r2SCAN, without spin-orbit coupling, over all directions predicts that BiKP2S6 (P21) has an electron effective mass of 4.96 electron masses.

r2SCAN+rVV10 gives AlLu3O6 (R-3) an electron effective mass of 0.41 electron masses.